transition-state theory on r2SCAN+rVV10 run on amorphous InGaZnO4 with 6.9 OH per nm², reaction O-H* + Hf(NMe2)4 → O-Hf(NMe2)3* + HNMe2 (Hf(NMe2)4 = tetrakis(dimethylamido)hafnium), 1.16 nm² cell, gas at 10 Pa (remark: this method missed its lab check on sticking probabilities; a lower path may exist; a lower, reacted state exists; one patch of a glass that a learned potential made; the slab has a lower form) finished: log10 of the net rate per site in s⁻¹, ignoring competing reactions (150 °C) = 3.9, log10 of the net rate per site in s⁻¹, ignoring competing reactions (250 °C) = 4.1, log10 of the net rate per site in s⁻¹, ignoring competing reactions (350 °C) = 4.0, log10 of the net rate per site in s⁻¹, ignoring competing reactions (450 °C) = 4.0
transition-state theory on rev-vdW-DF2//r2SCAN+rVV10 run on amorphous SiO2 with 4.1 OH/nm², reaction O-H* + Ru(EtCp)(NC4H4) → O-Ru(EtCp)* + pyrrole (Ru(EtCp)(NC4H4) = (ethylcyclopentadienyl)(pyrrolyl)ruthenium) at a full inhibitor layer of bis(dimethylamino)dimethylsilane (bound by SiMe2(NMe2)2 + H* → SiC4H12N* + C2H7N; 2.1 per nm²), A = 1.45 nm², P = 10 Pa (remark: not checked against measurements; one patch of a glass that a learned potential made; the slab has a lower form; with estimated vibrations) finished: Arrhenius activation energy of desorption of the gaseous product (250 °C) = 0.64 eV, log10 of the rate constant of desorption of the gaseous product in s⁻¹ (250 °C) = 11.6